DFT results

wurtzite aluminium nitride, (0001) biaxial strain, ε = +0.75% / r2SCAN meta-GGA / static permittivity 8.3 [measured: unstrained AlN (wurtzite, P63mc): static permittivity 8.5 (300 K)]
trigonal BaMg₂P₂ [P3̄m1], (0001) biaxial strain, ε = +1.5% / GGA-PBEsol / static permittivity 16.0
geikielite (MgTiO3) [R-3] / r2SCAN meta-GGA / static permittivity 17.9 [measured: static permittivity 17 (ceramic, at 1 MHz)]
tetragonal ThGeO₄ (thorium orthogermanate) [I4₁/a] / r2SCAN meta-GGA / static permittivity 18.8
trigonal Pd₃P₂S₈ (palladium thiophosphate) [P3̄m1] / PBE+D3(BJ) / static permittivity 8.1
hexagonal ordered AlSe₀.₅S₀.₅ [P6₃mc] / PBE+D3(BJ) / static permittivity 8.2
cubic BaO₆SrTiZr [F4̄3m] / GGA-PBEsol / static permittivity 177.2
zinc blende ZnS [F4̄3m] / GGA-PBE / static permittivity 9.4 [measured: static permittivity 7.9 (sphalerite, at radio frequency)]